When Cu2 F8 Gd1 Li1 (space group I422, no. 97) is calculated with DFT-r2SCAN, the heat of formation is -2.9 eV per atom.
We ran DFT-HSE06 on Al1 B2 Cr1 O6 (space group R-3, no. 148) and found that its computed bandgap energy is 5.0 eV.
When F6 Na2 Ni1 Pd1 (space group Pc, no. 7) is calculated with r2SCAN+U, the volume per atom is 13 Å^3/atom.
We ran DFT-r2SCAN on Al1 In2 Pt8 (space group P4/mmm, no. 123) and found that its rigidity modulus is 61 GPa and its Young's modulus E is 166 GPa.
We ran DFT-r2SCAN on Li1 O5 Si1 Ta1 (space group Cc, no. 9) and found that its rigidity modulus is 59 GPa and its Young's modulus E is 151 GPa.
We ran DFT-PBE on Ca1 Ge2 Ni2 (space group I4/mmm, no. 139) and found that its ρ is 5.97 g/cc, its signed distance to the hull of all other phases (positive above) is -44 meV per atom, its crystal binding energy relative to isolated atoms is 4.32 eV per atom and its density of states at the Fermi level is 0.63 per eV per atom.
When Al1 Co1 Ni1 Zr1 (space group F-43m, no. 216) is calculated with DFT-PBE, the heat of formation is -0.5 eV per atom.
We ran r2SCAN+U on MoReN2F4 (space group Imm2) and found that its ρ is 5.07 g/cc and its signed distance to the hull of all other phases (positive above) is 150 meV per atom.
When Al2 Ba1 S2 Se2 (space group Fddd, no. 70) is calculated with DFT-HSE06, the volume per atom is 27 Å^3/atom.
When Br2 Co1 Mn2 S2 (space group P-4m2, no. 115) is calculated with r2SCAN+rVV10, the ρ is 3.94 g/cc and the crystal binding energy relative to isolated atoms is 3.93 eV per atom.
We ran DFT-r2SCAN on Ni3CuH2 (space group Cmmm) and found that its heat of formation is 0.0 eV per atom.
We ran DFT-r2SCAN on CsAuTe (space group Pmma) and found that its ρ is 6.18 g/cc, its signed distance to the hull of all other phases (positive above) is -53 meV per atom and its crystal binding energy relative to isolated atoms is 2.96 eV per atom.